Calculated properties

[r2SCAN] Be2Cd3SSe4 [I-4m2]: electron effective mass = 0.16 m₀
[HSE06] AlHO5S [C2/c, #15]: electron effective mass = 0.48 m₀
[r2SCAN+SOC] ordered Cd0.5Hg0.5S [Pna21, #33], +1.5% biaxial strain in the (001) plane: electron effective mass = 0.08 m₀
[r2SCAN] Cl2FSn [I4/mmm, #139], at 4 GPa: electron effective mass = 0.26 m₀
[BEEF-vdW] CoGaMgO4 [Imma, #74]: electron effective mass = 0.68 m₀
[r2SCAN] Br4CsH2K [I422, #97]: electron effective mass = 0.38 m₀
[GLLB-SC] CsSrCO3F [P-6m2], -1% biaxial strain in the (11-20) plane: electron effective mass = 0.55 m₀
[mTASK] O3SnSr [Imma, #74], +3.6% uniaxial strain along [010], other dimensions held: electron effective mass = 0.32 m₀